Simulation summary

| compound | symmetry | system | method | remark | result |
|---|---|---|---|---|---|
| clean Ta(110) | - | surface Ta atom (bonded to H and 10 Ta, and to Si of the adsorbate; 0.1 Å above the adsorbate-free surface's top heavy atom; Ta-Ta 2.75 to 3.60 Å, Ta-adsorbate Si 2.50 Å) beside reacted SiH3(NiPr2) (split into C6H14NSi (on Ta) and 3 × H (on Ta)), surface coverage 0.81 nm⁻² | PBEsol ΔSCF on r²SCAN+rVV10 geometries | its lab check passed, but had no case like this; other products may be lower | core-level Ta 4f7/2 binding energy (from the Fermi level, calibrated to one measured line) 21.81 eV; core-level Ta 4f7/2 binding-energy shift (relative to the substrate's own line) 0.25 eV |
| one In adatom at the A step of Os(0001), the step with a square microfacet | - | - | GGA-PBEsol | - | energy at the step's foot relative to the terrace -1.126 eV |
| AlN(10-10), with one NH2 on each top Al and one H on each top N | - | Al atom (bonded to 3 Cl, and to 2 N of the surface) of intact adsorbed AlCl3, coverage 1.08 per nm² | HSE06 ΔSCF on r²SCAN+rVV10 geometries | not checked against measurements | core-level Al 2p3/2 binding-energy shift (relative to Al bonded to 3 Cl in gaseous AlCl3) -4.26 eV |
| the gas-phase protolysis MoOCl3F + HF → MoOCl2F2 + HCl | - | - | transition-state theory with Eckart tunneling on ωB97M-V//ωB97X-D3(BJ) | this method missed its lab check on rates | log10 of the rate constant in cm³ molecule⁻¹ s⁻¹ (100 °C, high-pressure limit) -17.0; log10 of the rate constant in cm³ molecule⁻¹ s⁻¹ (200 °C, high-pressure limit) -16.3; log10 of the rate constant in cm³ molecule⁻¹ s⁻¹ (300 °C, high-pressure limit) -15.7; log10 of the rate constant in cm³ molecule⁻¹ s⁻¹ (400 °C, high-pressure limit) -15.3 |
| gas-phase oxygen transfer TaHCp2 + N2O → TaH(O)Cp2 + N2 | - | - | PW6B95-D3(BJ)//ωB97X-D3(BJ) | the same calculation in ωB97M-V missed its lab check on activation energies; strong spin-orbit coupling is left out; a far lower saddle may exist | activation enthalpy at 298 K (from separated reactants, triplet path) 28.2 kJ/mol |
| cleavage of the Si–O bond by H3PO4 in water for the Si(OSiH3)2(OCH3)-OSiH3 cluster model of SiO2 | - | with 3 extra explicit water molecules and 1 M etchant, via an associative route other than the lowest route identified | PBE0-D3(BJ)/SMD//B3LYP-D4 | this method missed its lab check | Gibbs energy barrier at 25 °C (largest rise from the reactants or any minimum reached first) 75.5 kJ/mol |
| SiO2/Si0.5Ge0.5(001) strained to Si | - | O atom (bonded to 2 Si at 1.61 to 1.65 Å with an angle of 125°; 2.4 Å from the defect's centre; 3.6 Å into the amorphous SiO2 from the interface) at interstitial H (charge -1; 2.0 Å into the amorphous SiO2 from the interface) in a stack | r²SCAN ΔSCF on HSE06 geometries | atoms' shifts narrowly missed their lab check; one small model of the interface; the alloy is an ordered stand-in | core-level O 1s binding-energy shift (relative to the mean line inside the amorphous SiO2 without the defect) -1.05 eV |
| cleavage of the Si-C bond of SiF3-CH2NH2 by water in aqueous solution, with SiF3-CH2NH2 as a cluster model of a low-k film as made or after a plasma | - | extra explicit H2O: 3, medium: pure water, mechanism: associative | LC-ωPBE-D3(BJ)/SMD//B3LYP-D4 | this method missed its lab check | Gibbs energy of the reactant complex relative to the separated reactants (25 °C) 19.7 kJ/mol; Gibbs energy of the first transition state relative to the separated reactants (Si-O forms and H transfer, 25 °C) 27.7 kJ/mol; Gibbs energy of the first intermediate relative to the separated reactants (adduct, 25 °C) -59.6 kJ/mol; Gibbs energy of the second transition state relative to the separated reactants (Si-O forms, 25 °C) -22.2 kJ/mol; Gibbs energy of the second intermediate relative to the separated reactants (adduct, 25 °C) -23.4 kJ/mol; Gibbs energy of the third transition state relative to the separated reactants (Si-C breaks and H transfer, 25 °C) 78.1 kJ/mol |
| amorphous GaZnO_x (Ga/Zn = 2/1) | - | O atom (bonded to 2 Ga and 1 Zn; 2.95 Å from the defect) at an O vacancy holding two H (charge 0; as two H on metals; the missing O was bonded to 2 Ga and 1 Zn; nearest metals Ga at 1.7 Å, Ga at 1.9 Å, Zn at 2.0 Å, Zn at 3.0 Å and Ga at 3.1 Å) | r²SCAN | such values missed their lab check; a learned potential made the glass | quadrupole coupling C_Q of ¹⁷O 5.36 MHz; field-gradient asymmetry η 0.79 |
| monoclinic ZrO2 | - | gallium at the zirconium position neighboring carbon at the oxygen position (Ga_Zr–C_O), charge 0, spin 1/2, on the O site with 3 Zr at a mean 2.09 Å, about C1 symmetry, nucleus: Ga with 3 O at 1.86 to 1.99 Å and 1 C at 1.92 Å, part of the defect, 1.92 Å from the atom with the most spin | PBEsol on HSE06 geometries | this charge is never the stable one | quadrupole coupling eQVzz/h of ⁶⁹Ga -51.8 MHz; net spin on the atom (in its Voronoi cell) 0.007 electrons |
| amorphous phase of InGaZnO4 (270 K/ps quench) | - | O atom (neighbours Ga at 1.88 Å (which has 4 O), Ga at 2.04 Å (5 O), In at 2.22 Å (6 O), In at 2.49 Å (5 O)), lower-energy rearrangement of defect-free quenched sample 5, with a broadening of 1 eV, photon energies calibrated to the peak measured for ZnO | r²SCAN with half a core hole | such values missed their lab check; a learned potential made the glass | onset of the O K-edge absorption (where the cross-section reaches 0.25 Mb) 531.80 eV; centroid of the O K-edge absorption (over 528 to 548 eV) 538.77 eV; peak energy of the O K-edge absorption (1st of 3 peaks) 534.3 eV; peak energy of the O K-edge absorption (2nd of 3 peaks) 536.3 eV; peak energy of the O K-edge absorption (3rd of 3 peaks) 541.3 eV |
| ZrSiO4 | No. 141 | yttrium at the zirconium position neighboring phosphorus at the silicon position (Y_Zr–P_Si), charge 0, C2v symmetry, local vibrational mode: the only one | PBEsol at r²SCAN's lattice | its lab check passed, but had no case like this; may lie within the host's longitudinal optical band | harmonic wavenumber 1105 cm-1 |
| amorphous InGaO_x (In/Ga = 3/1) | - | In atom (bonded to 6 O; 3.68 Å from the defect) at an O vacancy (charge 0; the missing O was bonded to 2 In and 1 Ga; nearest metals In at 1.6 Å, Ga at 1.6 Å, In at 2.3 Å, In at 3.2 Å and Ga at 3.5 Å) | LAK on r²SCAN geometries | such values missed their lab check, which had only other elements; a learned potential made the glass | quadrupole coupling C_Q of ¹¹⁵In -360 MHz |
| TaAs | No. 109 | substrate-free layer, 2.34 nm thick, parallel to the (001) plane, 16-atomic-layer slab, asymmetrically terminated, topmost layer Ta, 300 K, J ∥ lower-σ in-plane <100> axis | r²SCAN | not checked against measurements; a lower magnetic state may have been missed; the relaxation wasn't fully converged; magnetic here, unlike the bulk, perhaps spuriously | ballistic conductance per width 6.06 G₀/nm; ballistic conductance per cross-sectional area 0.200 ×10¹⁵ S/m²; ratio to the bulk's ballistic conductance per area 4.91; ratio to the bulk's conductivity (at the same constant relaxation time) 3.49; share of the ballistic conductance in the majority spin channel 46 % |
| Co(CO)3(NO)/SiH3CH3 thermal ALD of CoSi2 (Co(CO)3(NO) dosed first) on Co/Si-terminated CoSi2(110) | - | doses: 10 Pa for 2 s then 100 Pa for 10 s, with 5 s purges | a mean-field microkinetic model on RPBE//rev-vdW-DF2 (worse than guessing on published processes) | this model missed its lab check; the model has no sink for the precursor's carbon, so any that stays limits growth; saturation is unsure, as dense layers rebuild the surface; self-limited growth, with solid C favoured | net Co growth per cycle (400 °C) 2.7 atoms/nm²; net Si growth per cycle (400 °C) 5.3 atoms/nm² |
| zincblende GeSi | No. 216 | gold at the germanium position (Au_Ge) | HSE | unreliable, as a larger cell changes the relaxation energy greatly | relaxation energy (electron capture at charge 0) 0.19 eV |
| amorphous form of In2O3 | - | O atom (bonded to 4 In; 3.07 Å from the defect) at an O vacancy with one H 3.3 Å away (charge -1; as H on metal; the missing O was bonded to 3 In; the metals nearest to the vacant site are In at 1.4 Å, In at 1.9 Å, In at 2.3 Å, In at 3.1 Å and In at 3.8 Å) | r²SCAN | such values missed their lab check; a learned potential made the glass; metals trap two of the electrons, and in HSE06 such forms are almost never as stable as charge +1 | quadrupole coupling C_Q of ¹⁷O 2.88 MHz; field-gradient asymmetry η 0.05 |
| sinoite (Si2ON2) | - | phosphorus interstitial defect (P_i), each chemical potential set to the energy per atom of the pure element | HSE | a lower state may be missing; not checked against measurements | formation energy with Fermi level at valence band top (charge +3) 0.03 eV |
| vacant O site in amorphous Sn–Zn oxide (Sn:Zn = 2:1) | - | Fermi level at the conduction band edge, relative to ½O2 | r²SCAN | a learned potential made the glass; not checked against measurements; some of its traps are shallow in r2SCAN, and may ionise in a larger cell | standard deviation over sites of the formation energy (charge 0) 0.57 eV |
| reaction NiCp(NO)* → Ni(NO)* + (Cp)* on Ni/Si-terminated NiSi(111) precovered with 1.9 (Cp) per nm² | - | lateral cell area: 1.54 nm² | r²SCAN+rVV10//rev-vdW-DF2 | the same calculation in rev-vdW-DF2 missed its lab check on clean surfaces' barriers; the surface itself rearranges; only an estimate, as no saddle converged; the clean surface's cell may differ in width | energy of the transition state less that on the clean surface, both relative to the gas 0.72 eV |
| SiH2Cl adsorbed on CsCl-type RuSi(110), Ru/Si termination, Cl precoverage 7.2 nm⁻² | - | lateral cell area: 0.97 nm² | rev-vdW-DF2 | - | net Bader charge on the adsorbate 0.24 e; work function change on adsorption -0.16 eV; highest harmonic wavenumber of the adsorbate 2156 cm-1 |
| GaAs | - | lithium interstitial defect neighboring beryllium at the gallium position (Li_i–Be_Ga), charge 0, atom: Li with 1 Be at 2.41 Å, 3 Ga at 2.60 Å and 6 As at 2.68 to 2.89 Å, part of the defect | r²SCAN | - | Bader charge of Li (ground state) 0.85 e |
| O vacancy with added H near the interface of monoclinic HfO2(001) on amorphous SiO2 | - | interface 1, 2.5 Å deep in the monoclinic HfO2 | HSE | one site in one model; this method missed its lab check | isotropic Hf-177 hyperfine coupling of the atom with the most spin (charge state 0) -11.9 MHz |
| α-cristobalite SiO2(101) with 2.4 OSiMe3 and 2.4 OH per nm² | - | C atom (in a molecule with no bond to the surface; bonded to 3 H and C; one of 4 alike) of intact adsorbed Hf(NEtMe)4, coverage 0.61 per nm² | PBEsol ΔSCF on r²SCAN+rVV10 geometries | its lab check passed, but had no case like this; one of several forms of this termination | core-level C 1s binding energy (from the vacuum level of the adsorbate-free surface, calibrated to one measured line) 289.28 eV |
| a Ga vacancy near the interface of SiO2 on the polar faces of Al0.25Ga0.75N | - | 1.2 Å into the Al0.25Ga0.75N from interface 2, the N face, (000-1), of Al0.25Ga0.75N against SiO2, at a site bonded to 4 N | HSE | one site in one model; the defect moves or rebonds away from this site | net spin moment (charge state -3) 0.00 μB; shortest distance across the vacancy, N-N (charge state -3) 2.84 Å |
| zinc-blende CdTe | F-43m | Ta on Cd's site, net spin 0 μB at charge +3 and 1 μB at charge +2 | DD-r²SCAN | such values missed their lab check | vertical emission energy if radiative (electron capture at charge +3) 1.22 eV; vertical photoionization energy (electron release from charge +2) 1.80 eV; vertical photoionization energy (hole release from charge +3) 0.58 eV |
| amorphous indium gallium zinc oxide with an atomic ratio of In:Ga:Zn = 1:2:1 | - | O atom (bonded to 2 Ga and 1 Zn; 3.01 Å from the defect) at an O vacancy (charge 0; the missing O was bonded to 2 In, 1 Ga and 1 Zn; nearest metals Zn at 1.7 Å, In at 2.1 Å, In at 2.1 Å, Ga at 2.5 Å and In at 3.3 Å) | r²SCAN | such values missed their lab check; a learned potential made the glass | quadrupole coupling C_Q of ¹⁷O 6.07 MHz; field-gradient asymmetry η 0.51 |
| amorphous indium gallium zinc oxide with an atomic ratio of In:Ga:Zn = 2:2:1 | - | O atom (neighbours Ga at 1.85 Å (which has 4 O), Ga at 1.87 Å (4 O), In at 2.05 Å (5 O)), undefected host, quenched structure no. 8, broadening width 1 eV, energies corrected to reproduce the experimental peak in ZnO | LAK with a full core hole on r²SCAN geometries | not checked against measurements; a learned potential made the glass | peak cross-section of the O K-edge absorption (1st of 3 peaks) 0.81 Mb; peak cross-section of the O K-edge absorption (2nd of 3 peaks) 1.26 Mb; peak cross-section of the O K-edge absorption (3rd of 3 peaks) 0.44 Mb |
| amorphous HfO2 on monolayer WS2 | - | O atom (bonded to 3 Hf at 2.01 to 2.28 Å; 2.4 Å from the defect's centre; 3.7 Å into the amorphous HfO2 from the interface) at an O vacancy (charge +2; 2.1 Å into the amorphous HfO2 from the interface) in a stack | r²SCAN ΔSCF on HSE06+D3(BJ) geometries | atoms' shifts narrowly missed their lab check; one small model of the interface; includes a wider rearrangement of the stack | core-level O 1s binding-energy shift (relative to the same atom without the defect) 0.76 eV |
| wz-GaN:Zn,Mo with 37.5% Zn and 12.5% Mo as percentages of all cation sites | - | σ = 0, Ga24Zn18Mo6N48 SQS (one configuration), homogeneous P reversal, wurtzite → h-BN-like → inverted wurtzite | r²SCAN+rVV10 | an electronic state is unsure | volume per cation site (at the transition state) 22.88 Å³; c/a ratio (at the transition state) 1.418 |
| β-Ga2O3 | C2/m | N on O's site next to S on O's site, charge -1, on the O site with 4 Ga at 1.87 to 2.07 Å and the O site with 3 Ga at 1.84 to 1.94 Å, atom: S with 3 Ga at 2.16 to 2.31 Å, part of the defect | PBEsol ΔSCF on r²SCAN geometries | such values missed their lab check, which had only other elements | core-level S 2p binding-energy shift (relative to S on O's site at charge 0) -0.65 eV |
| the product complex of the gas-phase ligand exchange Ta(CH3)3Cl2 + Zn(C2H5)2 → Ta(C2H5)(CH3)2Cl2 + Zn(C2H5)(CH3) | - | singlet | PW6B95-D3(BJ)//ωB97X-D3(BJ) | not checked against measurements | enthalpy at 298 K relative to the separated reactants -34.1 kJ/mol |